DFT results

| Crystal | Space group | Theory | Remark | Result |
|---|---|---|---|---|
| Cd4ZnSe5 | R3m, #160 | strained cells' stresses (r2SCAN+rVV10) | - | longitudinal modulus M passed to AMSET 77 GPa |
| Tm5Sb2 | Cmcm, #63 | r2SCAN+rVV10 | 4f moments left out; the magnetic order is undecided | maximum local magnetic moment 0.16 μ_B; μ0M 0.01 T; absolute value of the spin polarization at EF 6 %; energy advantage of parallel spin alignment over the best alternative arrangement 0.0 meV per magnetic atom |
| ZnMnSi2O6 | C2/c, #15 | r2SCAN | without LO-TO splitting | highest optical phonon frequency at Γ 1054 cm⁻¹ |
| AgMgInSe3 | Cm | r2SCAN+rVV10 | - | average volume per atom 27.1 Å3/atom |